First-principles data

With optB88-vdW//rev-vdW-DF2, we obtain for CH3CH2C(O)CHCHCHC adsorbed on Ru(0001) (remark: the same calculation in rev-vdW-DF2 missed its lab check) a formation energy (gas-phase references: CH$_4$, H$_2$O, H$_2$) of 5.19 eV.
Calculations on the SiBr$_3$/Mo(321) adsorption system with RPBE//rev-vdW-DF2 (remark: the same calculation in rev-vdW-DF2 missed its lab check; some starts fell apart, so it may be short-lived) yield a formation energy (gas-phase references: HBr, SiH$_4$, H$_2$) of -2.72 eV.
With optB88-vdW//rev-vdW-DF2, we obtain for C atom adsorbed on Rh(111) at an I precoverage of 6.0 nm⁻² (1.01 nm² cell) (remark: the same calculation in rev-vdW-DF2 missed its lab check on clean surfaces) an E$_f$ (vs. CH$_4$(g), H$_2$(g)) of 2.16 eV and a weakening of adsorption relative to the clean surface (positive if weaker) of 0.69 eV.
Calculations on a single Cl-for-O substitution in amorphous-phase InGaZnO$_4$ (at an O site originally bonded to Ga at 1.83 Å, In at 2.11 Å, In at 2.18 Å, In at 2.27 Å, Fermi level at the conduction band minimum, against ½Cl2 and ½O2) with DD-PBE0 (remark: a learned potential made the glass; not checked against measurements; one site in one model; a lower form of another sort isn't counted) yield an energy of formation for charge state +1 of 3.42 eV.
With r2SCAN+rVV10//rev-vdW-DF2, we obtain for the CH$_2$CH$_2$I/Ir(111) adsorption system (remark: the same calculation in rev-vdW-DF2 missed its lab check) a formation energy (gas-phase references: CH$_4$, HI, H$_2$) of 0.33 eV.